[HSE06+BSE] rhombohedral Zn2Al3InO8 [R-3m, rhombohedral]: refractive index n at 589 nm with electron-hole interaction = 1.897
[HSE03+SOC] monoclinic Sc4Se3STe2 [C2, monoclinic], (010) biaxial strain, ε = -2%: computed band gap Eg = 1.0 eV
[DD-r²SCANH] rhombohedral In3Al4P4As3 [R3m, rhombohedral]: computed minimum direct energy gap = 1.980 eV
[DFT (PBEsol)] tetragonal Ga2Al4P3As3 [P-4m2, tetragonal]: K0 = 79 GPa
[PET-OMAD-S (machine-learned potential)] cubic Ti2RhZn [Fm-3m, cubic]: GH = 21.11 GPa, E_VRH = 60.58 GPa, elastic tensor component C11 = 166.6 GPa, elastic tensor component C12 = 149.2 GPa, elastic tensor component C44 = 37.57 GPa, Poisson's ratio (Hill) = 0.435
[r²SCAN+SOC] rhombohedral RbOsF6 [R-3m, rhombohedral]: net magnetization = 0.4 μB/atom
[DFT (PBEsol)] hexagonal KHBr2 [P63/mmc, hexagonal]: harmonic average of the effective mass of holes over crystal directions = 1.482 m0, GH = 1.79 GPa, E_VRH = 5.07 GPa, elastic tensor component C11 = 11.55 GPa, elastic tensor component C12 = 7.68 GPa, elastic tensor component C13 = 9.14 GPa
[PET-OMat-S+D3(BJ) (machine-learned potential)] monoclinic Mg2CdI6 [C2/m, monoclinic]: K0 = 17 GPa
[HSE06 hybrid DFT] trigonal W2MoGeC4 [P3m1, trigonal], (11-20) biaxial strain, ε = +0.5%: DOS within ~0.2 eV of EF = 0.333 states/eV per atom, strain energy = 0.637 meV/atom, average in-plane stress (tensile positive) = 1.874 GPa
[PET-OMAD-S (machine-learned potential)] RbLiGa2S4 [I-4], +1% biaxial strain in the (100) plane: strain energy = 0.759 meV/atom, average in-plane stress (tensile positive) = 0.501 GPa
[DFT (PBEsol)] trigonal BaPbWO6 [P312, trigonal]: computed minimum direct energy gap = 1.427 eV
[HSE06+D3(BJ)] monoclinic Si5GeP6 [Cm, monoclinic]: average volume per atom = 19 Å³ per atom
[DFT (PBEsol)] trigonal MgZn2S2Se [P3m1, trigonal]: electron effective mass = 0.16 m0
[DFT-LDA] FrRbNa2OBr2 [I4mm]: GH = 5.90 GPa, E_VRH = 15.99 GPa, elastic tensor component C11 = 41.83 GPa, elastic tensor component C12 = 25.77 GPa, elastic tensor component C13 = 7.43 GPa, elastic tensor component C33 = 20.97 GPa
[r2SCAN meta-GGA] tetragonal Ti2RuZn [P4/mmm, tetragonal]: lowest optical-branch frequency at the BZ center (negative for an imaginary mode) = 156.4 cm⁻¹
[DFT (PBEsol)] monoclinic Ag2TlInI4 [P2/m, monoclinic] (remark: doubtful): harmonic average of the effective mass of holes over crystal directions = 0.478 m0